At the r²SCAN+rVV10 shifted to the HSE06 gap level, InYRb₂Cl₆ (P2₁/c) shows an onset of direct absorption at 1 per μm of 4.41 eV, a theoretical onset above band gap of 0.09 eV, an onset of direct absorption at 10 per μm of 4.55 eV, a direct absorption at 589 nm of 0.00 per μm and an efficiency of an ideal solar cell 0.5 μm thick by direct absorption of 0.0 %.
According to r²SCAN+U shifted to the HSE06 gap, MnAgNa₂Cl₅ (Cmc2₁) has an onset of direct absorption at 1 per μm of 4.86 eV, a theoretical onset above band gap of 0.58 eV, an onset of direct absorption at 10 per μm of 5.93 eV, a direct absorption at 589 nm of 0.00 per μm and an efficiency of an ideal solar cell 0.5 μm thick by direct absorption of 0.0 %.
At the r²SCAN shifted to the HSE06 gap level, KCaHF2 (P4/mmm) shows an onset of direct absorption at 1 per μm of 6.16 eV, a theoretical onset above band gap of 0.50 eV, an onset of direct absorption at 10 per μm of 6.44 eV, a direct absorption at 589 nm of 0.00 per μm and an efficiency of an ideal solar cell 0.5 μm thick by direct absorption of 0.0 %.
At the r²SCAN shifted to the HSE06 gap level, CaNaPO₄ (Cmcm) shows an onset of direct absorption at 1 per μm of 7.47 eV, a theoretical onset above band gap of 0.82 eV, an onset of direct absorption at 10 per μm of 8.49 eV, a direct absorption at 589 nm of 0.00 per μm and an efficiency of an ideal solar cell 0.5 μm thick by direct absorption of 0.0 %.
According to r²SCAN shifted to the HSE06 gap, W₂EuNaO₈ (I4̄) has an onset of direct absorption at 1 per μm of 3.17 eV, a theoretical onset above band gap of 0.05 eV, an onset of direct absorption at 10 per μm of 3.32 eV, a direct absorption at 589 nm of 0.00 per μm and an efficiency of an ideal solar cell 0.5 μm thick by direct absorption of 3.0 %.
At the r²SCAN+U shifted to the HSE06 gap level, FeCoF₆ (P1̄) shows an onset of direct absorption at 1 per μm of 3.96 eV, a theoretical onset above band gap of 0.10 eV, an onset of direct absorption at 10 per μm of 4.33 eV, a direct absorption at 589 nm of 0.00 per μm and an efficiency of an ideal solar cell 0.5 μm thick by direct absorption of 0.0 %.
According to r²SCAN+U shifted to the HSE06 gap, Sc₂NiB₄O₁₀ (P2₁/c) has an onset of direct absorption at 1 per μm of 5.81 eV, a theoretical onset above band gap of 0.67 eV, an onset of direct absorption at 10 per μm of 6.40 eV, a direct absorption at 589 nm of 0.00 per μm and an efficiency of an ideal solar cell 0.5 μm thick by direct absorption of 0.0 %.
According to r²SCAN+U shifted to the HSE06 gap, Ba2VO3F (Pmmn) has an onset of direct absorption at 1 per μm of 2.90 eV, a theoretical onset above band gap of 0.27 eV, an onset of direct absorption at 10 per μm of 5.13 eV, a direct absorption at 589 nm of 0.00 per μm and an efficiency of an ideal solar cell 0.5 μm thick by direct absorption of 2.5 %.
At the r²SCAN+rVV10 shifted to the HSE06 gap level, B₂Cl₄ (Pbca) shows an onset of direct absorption at 1 per μm of 4.12 eV, a theoretical onset above band gap of 0.12 eV, an onset of direct absorption at 10 per μm of 4.52 eV, a direct absorption at 589 nm of 0.00 per μm and an efficiency of an ideal solar cell 0.5 μm thick by direct absorption of 0.0 %.
At the r²SCAN shifted to the HSE06 gap+SOC level, Cs2TlI3 (Immm) shows an onset of direct absorption at 1 per μm of 3.64 eV, a theoretical onset above band gap of 0.05 eV, an onset of direct absorption at 10 per μm of 3.68 eV, a direct absorption at 589 nm of 0.00 per μm and an efficiency of an ideal solar cell 0.5 μm thick by direct absorption of 0.7 %.
At the r²SCAN+rVV10 shifted to the HSE06 gap level, ScCe₃O₄Br₄ (Amm2) shows an onset of direct absorption at 1 per μm of 3.51 eV, a theoretical onset above band gap of 0.10 eV, an onset of direct absorption at 10 per μm of 6.73 eV, a direct absorption at 589 nm of 0.00 per μm and an efficiency of an ideal solar cell 0.5 μm thick by direct absorption of 0.9 %.
According to r²SCAN shifted to the HSE06 gap, PdAsO₄·H₂O (C2/c) has an onset of direct absorption at 1 per μm of 2.89 eV, a theoretical onset above band gap of 0.04 eV, an onset of direct absorption at 10 per μm of 2.93 eV, a direct absorption at 589 nm of 0.00 per μm and an efficiency of an ideal solar cell 0.5 μm thick by direct absorption of 6.0 %.
At the r²SCAN shifted to the HSE06 gap level, SnZnP₄O₁₂ (C2/c) shows an onset of direct absorption at 1 per μm of 5.36 eV, a theoretical onset above band gap of 0.10 eV, an onset of direct absorption at 10 per μm of 5.41 eV, a direct absorption at 589 nm of 0.00 per μm and an efficiency of an ideal solar cell 0.5 μm thick by direct absorption of 0.0 %.
According to r²SCAN+rVV10 shifted to the HSE06 gap, CuN4S4Cl2 (Pnma) has an onset of direct absorption at 1 per μm of 2.96 eV, a theoretical onset above band gap of 0.22 eV, an onset of direct absorption at 10 per μm of 3.01 eV, a direct absorption at 589 nm of 0.00 per μm and an efficiency of an ideal solar cell 0.5 μm thick by direct absorption of 4.9 %.
At the r²SCAN shifted to the HSE06 gap level, Al₃TlCs₂F₁₂ (R3̄m) shows an onset of direct absorption at 1 per μm of 6.99 eV, a theoretical onset above band gap of 0.04 eV, an onset of direct absorption at 10 per μm of 7.00 eV, a direct absorption at 589 nm of 0.00 per μm and an efficiency of an ideal solar cell 0.5 μm thick by direct absorption of 0.0 %.
At the r²SCAN shifted to the HSE06 gap level, YF₃ (P3̄c1) shows an onset of direct absorption at 1 per μm of 10.27 eV, a theoretical onset above band gap of 0.25 eV, an onset of direct absorption at 10 per μm of 10.49 eV, a direct absorption at 589 nm of 0.00 per μm and an efficiency of an ideal solar cell 0.5 μm thick by direct absorption of 0.0 %.
According to r²SCAN+rVV10 shifted to the HSE06 gap, Li₂NaCs₂I₅ (C2/m) has an onset of direct absorption at 1 per μm of 5.12 eV, a theoretical onset above band gap of 0.13 eV, an onset of direct absorption at 10 per μm of 5.80 eV, a direct absorption at 589 nm of 0.00 per μm and an efficiency of an ideal solar cell 0.5 μm thick by direct absorption of 0.0 %.
According to r²SCAN shifted to the HSE06 gap+SOC, NaPbAlF6 (P-31c) has an onset of direct absorption at 1 per μm of 6.10 eV, a theoretical onset above band gap of 0.01 eV, an onset of direct absorption at 10 per μm of 6.33 eV, a direct absorption at 589 nm of 0.00 per μm and an efficiency of an ideal solar cell 0.5 μm thick by direct absorption of 0.0 %.
At the r²SCAN+U shifted to the HSE06 gap level, VCaF₅ (C2/c) shows an onset of direct absorption at 1 per μm of 6.29 eV, a theoretical onset above band gap of 2.62 eV, an onset of direct absorption at 10 per μm of 6.34 eV, a direct absorption at 589 nm of 0.00 per μm and an efficiency of an ideal solar cell 0.5 μm thick by direct absorption of 0.1 %.
At the r²SCAN+rVV10 shifted to the HSE06 gap level, GaCs₂Br₅ (I4mm) shows an onset of direct absorption at 1 per μm of 3.87 eV, a theoretical onset above band gap of 0.37 eV, an onset of direct absorption at 10 per μm of 4.54 eV, a direct absorption at 589 nm of 0.00 per μm and an efficiency of an ideal solar cell 0.5 μm thick by direct absorption of 0.1 %.
At the r²SCAN+rVV10 shifted to the HSE06 gap level, Ca(H₂PO₄)₂·H₂O (P1̄) shows an onset of direct absorption at 1 per μm of 8.51 eV, a theoretical onset above band gap of 0.98 eV, an onset of direct absorption at 10 per μm of 9.44 eV, a direct absorption at 589 nm of 0.00 per μm and an efficiency of an ideal solar cell 0.5 μm thick by direct absorption of 0.0 %.
At the r²SCAN shifted to the HSE06 gap+SOC level, Rb2PbBe2F8 (R-3m) shows an onset of direct absorption at 1 per μm of 6.52 eV, a theoretical onset above band gap of 0.07 eV, an onset of direct absorption at 10 per μm of 6.52 eV, a direct absorption at 589 nm of 0.00 per μm and an efficiency of an ideal solar cell 0.5 μm thick by direct absorption of 0.0 %.
According to r²SCAN shifted to the HSE06 gap, SnBa₃O₅ (I4/mcm) has an onset of direct absorption at 1 per μm of 4.03 eV, a theoretical onset above band gap of 1.13 eV, an onset of direct absorption at 10 per μm of 5.38 eV, a direct absorption at 589 nm of 0.00 per μm and an efficiency of an ideal solar cell 0.5 μm thick by direct absorption of 1.1 %.
At the r²SCAN+U shifted to the HSE06 gap level, Cr₃LiFr₂F₁₂ (R3̄m) shows an onset of direct absorption at 1 per μm of 4.96 eV, a theoretical onset above band gap of 0.16 eV, an onset of direct absorption at 10 per μm of 8.18 eV, a direct absorption at 589 nm of 0.00 per μm and an efficiency of an ideal solar cell 0.5 μm thick by direct absorption of 0.0 %.